Calculated properties

compound & case & functional & change in the slab's outward dipole per simulation cell on going from the unreacted surface to the saddle point [e Å] & Hirshfeld charge on the reacting F atom at the transition state [e] & Hirshfeld charge on the reacting H atom at the transition state [e] & μ$_⊥$(products adsorbed) − μ$_⊥$(initial surface) per cell, positive toward the vacuum [e Å] \\
\hline
(2×1) Ge(100) with one hydrogen atom chemisorbed on each atom of the surface dimers & etch step (*Ge)2(*GeH)GeCl + HF(g) → (*Ge)2GeClF + *GeH2 (HF breaking the Ge-Ge dimer bond), simulation cell of 1.28 nm² & r2SCAN+rVV10 & 0.00 & -0.15 & 0.08 & -0.02 \\